Formula	Symmetry	Case	Functional	Remark	Result	observed
Zn2Ni2O5	Pc	-	r2SCAN+U	the magnetic order is undecided	net magnetic moment 0.2 μB per atom	-
LuNbO<sub>3</sub>	Ima2, #46	-	r²SCAN	-	volume 12 Å³ per atom	-
Pd<sub>2</sub>S<sub>12</sub>Sn	P-1, #2	-	r2SCAN+rVV10	-	bulk modulus 25 GPa	-
Mo<sub>6</sub>OsSi	Pm-3, #200	-	r²SCAN	-	formation energy -0.1 eV per atom	-
O<sub>2</sub>Zr	I4/m, #87	-	r²SCAN	-	density 4.20 g/cm³; energy above competing phases 153 meV/atom; cohesive energy 7.38 eV/atom	O2Zr (baddeleyite, P21/c): density 5.89 g/cm³; O2Zr (phase not stated): cohesive energy 7.573 eV per atom (heats of formation)
GaMn<sub>3</sub>RuSb<sub>5</sub>	P3m1, #156	-	r2SCAN+rVV10	-	largest atomic moment 4.27 μB; magnetisation 0.39 T; size of the spin polarisation at Fermi level 0.00 %; lead of parallel spins over the best other order -6 meV per magnetic atom	-
Ag<sub>2</sub>BiIO<sub>6</sub>	C2/m, #12	(110) facet	r2SCAN+rVV10	perhaps lowered by a distortion	surface energy 0.8 J/m²	-
CaMnO<sub>4</sub>Se	C2/c, #15	-	the learned potential PET-OMATPES, at its own relaxed structure and not DFT's	-	volume in a learned potential, at its own relaxed structure 15.47 Å³ per atom; formation energy in a learned potential, at its own relaxed structures -1.875 eV per atom; energy above rivals in a learned potential, at its own relaxed structures 229 meV per atom	-
Rh<sub>6</sub>SbTa	Pmma, #51	-	r²SCAN	-	net magnetic moment 0.0 μB per atom	-
Al<sub>4</sub>B<sub>2</sub>Mo<sub>3</sub>	P2/c, #13	-	r²SCAN	-	volume 13 Å³ per atom	-
YAl4N5	Pca21	-	r2SCAN+rVV10	-	formation energy -1.7 eV per atom	-
As<sub>2</sub>Ba<sub>2</sub>Mn<sub>2</sub>Se<sub>2</sub>Te<sub>4</sub>Zn<sub>5</sub>	P-4m2, #115	-	r2SCAN+rVV10	-	bulk modulus 52 GPa	-
post-perovskite Al<sub>2</sub>O<sub>3</sub>	-	-	HSE06	-	computed band gap 6.5 eV	Al2O3 (phase not stated): band gap 8.8 eV (direct)
AlInO<sub>4</sub>Sn	Pnma, #62	-	r2SCAN+rVV10	-	computed least direct gap 2.91 eV	-
Ge5Si3O16	Cmmm	-	HSEsol	-	computed band gap 5.2 eV	-
ZrTi3Mn6Co2	P3m1	(10-10) surface	r²SCAN	-	surface energy 1.9 J/m²	-